At the r²SCAN level, RbScCl2F2 in P4/mmm (no spin) shows a theoretical minimum direct energy gap of 4.92 eV.
At the r²SCAN+rVV10 level, trigonal Cs2Pd3P2 in P-3m1, trigonal shows an average volume per atom of 33 Å^3/atom.
According to r²SCAN+rVV10, trigonal MnICl in P3m1, trigonal has a largest site-resolved magnetic moment of 4.44 Bohr magnetons, a saturation magnetisation μ_0M_s of 0.00 T and an energy change from FM to the most stable non-FM ordering of -2 meV per magnetic atom.
According to r²SCAN, a (103)-oriented tetragonal Pd6P surface in I4/mmm, tetragonal has a vacuum work function of 4.8 eV.
According to r²SCAN+rVV10, a (10-12)-oriented hexagonal BaTh2Si6 surface in P6/mmm, hexagonal has a surface energy γ of 0.9 J/m2.
According to r²SCAN, Po2O3(SO4) in Pmn21 has a ΔH_f of -1.3 eV/atom.
At the Boltzmann equation in PET-MAD, on a structure that the potential relaxed and DFT didn't level, orthorhombic Ba2ZnBi2 in Ibam, orthorhombic (temperature: 300) shows a relative weight of the Wigner coherence term in κ_lat at 300 K (BTE with an ML interatomic potential) of 8 %, a fraction of the scattering of heat-carrying phonons arising from four-phonon (4ph) processes at 300 K in a Boltzmann transport calculation with a machine learning interatomic potential (MLIP) of 8 % and a phonon mean free path at which the normalized cumulative κ_L reaches 0.5 (BTE with an MLFF, T = 300 K) of 15.4 nm.
At the VASP (PBEsol) level, the TiN (B1) structure at a richness in nitrogen of 0.8 shows an averaged surface energy of 1.51 J/m2, a {100} facet exposure percentage of 100 %, a spread of work function values of 0 meV and an averaged surface stress of 4.50 N/m.
According to r²SCAN+rVV10, tetragonal PbTe3 in I4/mcm, tetragonal has a mass density of 7.13 g cm⁻³, a formation energy with respect to competing phases of 123 meV per atom, a cohesive energy of 2.78 eV/atom and a total DOS at the Fermi energy of 0.67 per eV per atom.
According to r²SCAN+rVV10, tetragonal SrCu2O2 in I4_1/amd, tetragonal (no spin) has a ΔH_f of -1.5 eV/atom.
According to r²SCAN, monoclinic ThAs3N in P2_1/m, monoclinic has a theoretical band gap of 0.0 eV.
According to VASP (PBEsol), SnSe:Na ([Na] = 10^17.7 cm⁻³, growth temperature 360 °C, anion share 1) (remark: an upper limit) has a log₁₀ of the charge carried by compensating defects in e per cm³ of 12.
According to r²SCAN+rVV10, the (111) surface of TlPb2Cl2F5 in C2/m (remark: perhaps lowered by a distortion) has a surface energy γ of 0.1 J/m2.
At the r²SCAN level, tetragonal Y5Ni2In in I4/mcm, tetragonal shows a ΔH_f of -0.4 eV/atom.
According to r²SCAN+U, perovskite strontium ferrate(IV) has a ΔH_f of -2.2 eV/atom.
According to VASP (PBEsol), MoSe2:Nb ([Nb] = 10^19.3 cm⁻³, growth temperature 800 °C, anion share 0.3) has a log10 p (cm^-3) of 18.85 and a supersaturation Δμ of -0.791 eV.
According to r²SCAN+rVV10, Cs2Ag2IBr3 in P-4m2 has a ΔH_f of -1.2 eV/atom.
According to our DFT code (r²SCAN, Freysoldt), a fourfold-coordinated vacancy adjacent to one Mg dopant in polar HfO2 at Δμ(O) = −3 eV has a first-electron thermal trap depth below the CBM of 1.71 eV, a relaxation energy for the first trapped electron of 1.12 eV and a binding energy of 1.21 eV.
At the r²SCAN level, monoclinic K3RhBr6 in P2_1/c, monoclinic shows an average volume per atom of 32 Å^3/atom.
According to r²SCAN+rVV10, a (110)-oriented orthorhombic K3ScAs2 surface in Ibam, orthorhombic has a surface energy γ of 0.4 J/m2.
According to our DFT code (PBEsol), Al2O3: α-Al2O3 with 1 Hf added, and 1 Al and 2 O removed, in charge state +1, structure d2d505 has an energy relative to the starting structure of 0.04 eV.
According to HSE06, MgGe14MoO32 in Cmmm has a theoretical band gap of 3.1 eV.
At the r²SCAN level, rhombohedral ScInSe2 in R-3m, rhombohedral shows a net spin moment of 0.0 μB/atom.
At the r²SCAN level, Si: the Si(001) surface with 1 B, 2 P and 2 H added, and 2 Si removed, structure 20474e shows an energy relative to the starting structure of -0.44 eV.